DFT results

Ge6Si3C in I-4m2 by SCAN (remark: doubtful) → density of states within about 0.2 eV of the Fermi energy 0.032 states/eV per atom
Al2 Co4 Nb1 Ta1 in P4/mmm by LDA → density of states within about 0.2 eV of the Fermi energy 0.850 states/eV per atom, DOS spin polarization near E_F -1.92 %, largest atomic spin magnetic moment 0.740 μB
Mn4PdAl5 in P4/mmm by MVS → density of states within about 0.2 eV of the Fermi energy 0.556 states/eV per atom, DOS spin polarization near E_F -10.38 %, largest atomic spin magnetic moment 2.994 μB
Ag5 Br1 F4 in I4/m by LDA → density of states within about 0.2 eV of the Fermi energy 0.227 states/eV per atom
Au1 S2 V1 in R-3m, pressurized to 15 GPa by WC → density of states within about 0.2 eV of the Fermi energy 0.391 states/eV per atom, average electron speed at the Fermi level 3.996 10⁵ m/s
As4 W3 in I4/mmm by HSE06 → density of states within about 0.2 eV of the Fermi energy 0.519 states/eV per atom
Co1 Ni3 Ru4 in Imm2, pressurized to 5 GPa by BEEF-vdW → density of states within about 0.2 eV of the Fermi energy 1.131 states/eV per atom, DOS spin polarization near E_F -4.15 %, largest atomic spin magnetic moment 1.040 μB
ThCr2Si2-type BaRh2As2 by MS2 → density of states within about 0.2 eV of the Fermi energy 0.583 states/eV per atom